Calculated properties

MACE-MPA-0+D3(BJ) (machine-learned potential) predicts that CsMg4SbBi2 (space group P4/mmm, #123) has an incompressibility of 27 GPa.

LDA predicts that BaSnF6 (space group Fm-3m, #225) (+0.8% biaxial strain in the (111) plane) (remark: doubtful) has a reciprocal of the direction-averaged inverse hole effective mass of 9.231 mₑ.